DFT results

MgGe64 (space group P-43m) by r2SCAN+rVV10 -> ΔEf 0.0 eV per atom
Zr2Cl (space group P-3m1) by r²SCAN -> ΔEf -0.6 eV per atom